Calculated properties

Within r2SCAN meta-GGA, Ti2V2Mo3 (R-3m, no. 166) is found to have a magnetic moment on the titanium atom of 0.44 μB and a magnetic moment on the vanadium atom of 1.14 μB.
K2U2TiS6 (C2/m, no. 12) was studied in r2SCAN+rVV10, where its magnetic moment on the uranium atom equals 2.16 μB and its magnetic moment on the titanium atom equals 0.94 μB.
Na3Cr2USe6 (C2/m, no. 12) was studied in r2SCAN meta-GGA, where its magnetic moment on the chromium atom equals 3.23 μB and its magnetic moment on the uranium atom equals 2.30 μB.
ZrNbRu2 (P4/mmm) was studied in r2SCAN meta-GGA, where its magnetic moment on the zirconium atom equals -0.03 μB and its magnetic moment on the ruthenium atom equals 0.21 μB.
Within r2SCAN+rVV10, La4SiSb2 (I-42d, no. 122) is found to have a magnetic moment on the lanthanum atom of 0.10 μB.
ScNiRuP2 (I-4m2, no. 119) was studied in r2SCAN meta-GGA, where its magnetic moment on the nickel atom equals 0.11 μB and its magnetic moment on the ruthenium atom equals 0.07 μB.
CsHgFe2Cl8 (C2, no. 5) was studied in r2SCAN+U+rVV10, where its magnetic moment on the iron atom equals 3.71 μB.
Within r2SCAN meta-GGA, Li2CaLuF8 (I-4) is found to have a magnetic moment on the lutetium atom of 0.13 μB.
Within r2SCAN+rVV10, Rb2CrAs2 (Ibam, no. 72) is found to have a magnetic moment on the chromium atom of 2.64 μB and a magnetic moment on the arsenic atom of -0.23 μB.
Within r2SCAN+U+rVV10, LiSrMnBr6 (P312, no. 149) is found to have a magnetic moment on the manganese atom of 4.20 μB and a magnetic moment on the bromine atom of -0.06 μB.
Within r2SCAN+U+rVV10, (NH4)2VOF4 (Pna21, no. 33) is found to have a magnetic moment on the vanadium atom of 0.73 μB and a magnetic moment on the oxygen atom of -0.11 μB.
Within r2SCAN+U, CsPbMoF6 (Imma, no. 74) is found to have a magnetic moment on the molybdenum atom of 1.72 μB.
Within r2SCAN+rVV10, Y2Sc2BiSb (I4mm, no. 107) is found to have a magnetic moment on the scandium atom of 0.64 μB, a magnetic moment on the bismuth atom of -0.03 μB and a magnetic moment on the antimony atom of -0.04 μB.
CoTi4Te8 (C2/m, no. 12) was studied in r2SCAN+rVV10, where its magnetic moment on the cobalt atom equals 1.74 μB.
Within r2SCAN meta-GGA, NiRh2Pt9 (P4/mmm) is found to have a magnetic moment on the nickel atom of 1.12 μB and a magnetic moment on the rhodium atom of 1.04 μB.
Within r2SCAN meta-GGA, Mn2Ni9Sn (P4/mmm, no. 123) is found to have a magnetic moment on the manganese atom of 3.55 μB.